First-principles data

Task: estimate the HSE06+rVV10 on r2SCAN+rVV10 geometries result for one K atom on free-standing monolayer 1H-MoS2 with O in place of one S of the upper face (where it lands from above, in a periodic sheet of 81 atoms) (remark: the spin state depends on the k-mesh).
Answer: highest filled level relative to the vacuum (on the atom's side) -3.82 eV and lowest empty level relative to the vacuum (on the atom's side) -3.53 eV

Task: estimate the DFT (r2SCAN) result for a Mg–F defect pair (MgTi–FO) in anatase titanium dioxide (charge -1, atom: Ti with 5 O at 1.83 to 2.03 Å and 1 F at 2.07 Å, 2.1 Å from the defect).
Answer: Bader charge of Ti (ground state) 2.31 e and change in the Bader charge of Ti (from the perfect crystal) -0.02 e

Task: estimate the r2SCAN+rVV10 result for a Cl atom (in Cl3Hf; bonded to Hf) of the adsorbed product of the step HfCl4 → HfCl3* + Cl* on Mo(110) slab with a p(2×1) array of O adatoms in threefold-coordinated hollows (½ monolayer) (adsorbate coverage of 0.89 per nm²) (remark: the product may have lower forms).
Answer: bond length Cl-Hf 2.33 Å and height above the adsorbate-free surface's top heavy atom 3.6 Å

Q: What does CCSD(T)//PBE0-D3(BJ) give for the gas-phase reaction Ti(MeCp)F3 → Ti(MeCp)F2 + F?
A: The bond dissociation enthalpy at 298 K is 521.9 kJ/mol.